{"formula": "W2N", "sg": "P63/mmc", "case": "dilute Sc solute", "xc": "r²SCAN", "ΔH_sol(Sc on W site) [eV]": -0.94, "enthalpy of solution of Sc substituting for W at the solubility limit [eV]": 2.46, "ΔV per Sc-for-W substitution [Å3]": 2.8}